Calculations on TeSe2 (C2/m) with r2SCAN+rVV10 yield a volumetric mass density of 5.64 g/cm^3, an energy relative to the most stable decomposition products of 23 meV per atom and a cohesive energy E_c of 2.63 eV per atom. Calculations on Mn2RhCl6 (Pnnm) with r2SCAN+rVV10 yield a mean atomic volume of 21.3 Å³/atom. Calculations on CsRhO2 (C2/m) with r2SCAN+rVV10 yield a bulk modulus K of 39 GPa. With DFT (r2SCAN), we obtain for LiScZn2Sn2 (P3m1) (spin-unpolarized) a mean atomic volume of 20.0 Å³/atom. With hybrid DFT (HSE06), we obtain for Hf2ZrGeO8 (I-42m) a calculated direct gap E_g^dir of 6.08 eV. Calculations on palladium(IV) fluoride (I4_1md) with r2SCAN+rVV10 yield a net spin moment of 0.00 μB per atom. With DFT (r2SCAN), we obtain for CsLaRu2O7 (P4/mmm) a formation energy from the elements of -1.86 eV per atom. Calculations on Cr3F8 (Immm) with DFT (r2SCAN) yield a formation energy from the elements of -2.95 eV per atom.